Calculated properties

According to vdW-DF-cx, GeSb4Se7 (P-3m1, #164) (at 4 GPa) has a cell volume per atom of 24.7 Å3/atom.
According to rev-vdW-DF2, La4SiGeBr4 (P2/m) (+3.6% shear strain between [100] and [010]) has a strain energy per atom of 3.049 meV atom⁻¹ and a shear stress σs of 0.822 GPa.
According to PET-OMat-S (machine-learned potential), ordered Ga0.5Al0.5As0.5Sb0.5 (Pmc2_1, #26) has a lowest ω_opt(Γ) (< 0 if imaginary) of 49.02 cm^-1.
At the BEEF-vdW level, KLuTe2 (P6_3/mmc, #194) shows a cell volume per atom of 35.9 Å3/atom.
According to MS-PBEl, BaHfSe3 (I4/mcm, #140) (remark: doubtful: it includes the strain energy of another functional's geometry) has a ΔHf of -1.65 eV/atom.
According to GGA-PBEsol, Ti3NbCu2 (P4/mmm) (+1.2% biaxial strain in the (100) plane) has a unit-cell edge length c of 9.078 Å, a mass per unit volume of 6.755 g/cc, a mean distance to the closest neighbouring atom of 2.672 Å, a smallest first-neighbour distance of titanium of 2.643 Å, a largest Ti–ligand distance in the first coordination shell of 3.197 Å and an ε⊥ (normal to the (100) plane) of -2.475 %.
At the GGA-PBEsol level, RuVCoGa (F-43m, #216) (on the lattice of RuFeCoGa) shows a density of states within about 0.2 eV of the Fermi energy of 0.902 states/eV per atom, an average vF of 1.828 10⁵ m/s, a spin polarization near EF of 77.35 % and a max. atomic spin moment ms of 0.648 μ_B.
According to PET-OMat-S (machine-learned potential), stannite Cu2ZnSiTe4 (I-42m, #121) (+3% biaxial strain in the (110) plane, other dimensions held) has a strain energy per atom of 17.23 meV atom⁻¹ and an average in-plane stress (σxx + σyy)/2 (tensile > 0) of 3.100 GPa.
At the r²SCAN level, C38H22 (P21/c) (at 1 GPa) (remark: doubtful) shows an electron band mass of 2.84 mₑ.
According to DFT-LDA, VS2H (R3m, #160) has a calculated direct band gap of 1.880 eV.
At the HSE06+D3(BJ) level, PtSn2Nb2S10 (P-3m1, #164) (at 4 GPa) shows a calculated bandgap energy of 0.00 eV.
According to HSE, CuBS2 (P2_1, #4) has a cell volume per atom of 16.2 Å3/atom.
At the r²SCAN level, Pb5CdSeTe5 (P3m1) (-1.6% biaxial strain in the (0001) plane) shows a cell volume per atom of 32.2 Å3/atom.
At the PBEsol+SOC level, MoPt2Se6 (C2/m, #12) shows a net spin moment of 0.20 μ_B/atom.
At the GGA-PBEsol level, NiCu6 (C2/m, #12) (+1.5% uniaxial strain along [010]) shows a cell volume per atom of 11.2 Å3/atom.
According to r²SCAN+D4, AtBr2Cl (Cmc2_1, #36) has an electron band mass of 0.81 mₑ.
At the HSEsol level, ordered Mg0.25Zn0.75Se (Pm, #6) (remark: doubtful: it includes the strain energy of another functional's geometry) shows an E − E(Cm order, 42% unlike pairs) of -1.144 meV atom⁻¹.
According to B3LYP, Cd2Zn3S3Te2 (R3m) (on the lattice of Mg2Zn3S3Te2) has a calculated bandgap energy of 1.65 eV.
At the PBEsol+DMFT level, Ti2Nb2CrN5 (R-3m, #166) (R-3m order with 29% unlike pairs) shows a maximum dynamically screened moment of a d shell in the paramagnetic state of 2.005 μ_B and a maximum short-time (τ = 0) d-shell moment of 2.504 μ_B.
At the HSE level, TiMoSe4 (P2/m, #10) shows a density of states within about 0.2 eV of the Fermi energy of 0.267 states/eV per atom.
At the HSE level, HfZr2SiC4 (P3m1) shows a cell length a of 3.453 Å, a unit-cell edge length c of 11.39 Å, a mass per unit volume of 6.170 g/cc, a mean distance to the closest neighbouring atom of 2.069 Å, a smallest first-neighbour distance of hafnium of 2.129 Å and a largest Hf–ligand distance in the first coordination shell of 2.198 Å.
According to DFT-LDA, Ba2VO3 (C2/m, #12) has a max. atomic spin moment ms of 2.091 μ_B.
According to SevenNet-l3i5+D3(BJ) (machine-learned potential), LaSrO2Br (I4mm, #107) has a C44 of 1.27 GPa and a Poisson's ratio (Hill) of 0.366.
At the r²SCAN level, SrY2S3 (P-3m1) (P3m1 order with 33% unlike pairs) shows a mass per unit volume of 4.381 g/cc, a mean distance to the closest neighbouring atom of 2.808 Å, a cell length a of 3.992 Å and a unit-cell edge length c of 19.86 Å.